K2PtCl6-type rubidium hexachlorotitanate(IV) / HSE06 / theoretical Eg 3.48 eV
Ga₂In₂PSb₂As (space group P1) / revPBE / theoretical Eg 0.00 eV
aluminum orthotantalate (space group P2/c), (001) face, 9.8 Å film / HSE06@PBE / theoretical Eg 4.87 eV
LiNaCl₂ (space group P4/mmm) / PBE0@PBE / theoretical Eg 7.67 eV
sphalerite zinc monoselenide, (110) face, 6.1 Å film / PBE / theoretical Eg 1.91 eV; vs experiment: bulk ZnSe (cubic, F-43m): band gap 2.8 eV
HfTiO4 (space group P21212) / PBE / theoretical Eg 2.72 eV; vs experiment: HfTiO4 (orthorhombic, Pbcn): optical gap 3.42 eV (film, annealed, indirect allowed transition, XPS Hf:Ti 0.38:0.62, optical absorption)
GeSiO₄ (space group Cmmm), (010) face, 15.3 Å film / PBE+D3(BJ) / theoretical Eg 2.32 eV
alpha-NaS (space group P-62m) / HSE06 / theoretical Eg 1.93 eV
LuOs2Si2 (space group I4/mmm), (100) surface, 4.1 Å film / PBEsol / theoretical Eg 0.00 eV
ZnSnAsP (space group Cc), (010) surface, 4.1 Å film / PBEsol / theoretical Eg 0.92 eV
Mg3SSe2 (space group P3m1), (11-20) surface, 6.2 Å film / PBE0@PBE / theoretical Eg 4.38 eV
InAlO3 (space group R32) / r²SCAN / theoretical Eg 3.21 eV
Ga₂SeS (space group P3m1), isolated sheet, 3 layers / HSE06@PBE / theoretical Eg 2.31 eV
ZnHgSe₂ (space group P3m1), (112̄0) face, 8.3 Å film / revPBE / theoretical Eg 1.31 eV
AlKTe₂ (space group I4/mcm) / r²SCAN / theoretical Eg 2.06 eV
Sn₄S₆TeSe (space group Cm) / PBE+D3(BJ) / theoretical Eg 0.29 eV
Al₅In₂AsSb₃P₃ (space group Cm) / PBE+D3(BJ) / theoretical Eg 0.64 eV
SnGeSb₂Te₅ (space group Cm) / r²SCAN / theoretical Eg 0.00 eV
MoSeTe (space group P3̄m1), isolated sheet, 1 layer / HSE06@PBE / theoretical Eg 1.82 eV
Bi₃SbTe₆ (space group Cm), isolated sheet, 2 layers / HSE06@PBE / theoretical Eg 0.77 eV
PdZnAl (space group F-43m), (110) surface, 6.2 Å film / PBEsol / theoretical Eg 0.00 eV
PtSnS₄ (space group P2/m), isolated sheet, 1 layer / PBE+D3(BJ) / theoretical Eg 1.22 eV
ZrHfCN (space group P4/mmm), (110) face, 4.6 Å film / PBEsol / theoretical Eg 0.00 eV
HgCd₂Mg₂TeSe₄ (space group C2), (100) face, 9.7 Å film / HSE06@PBE / theoretical Eg 1.87 eV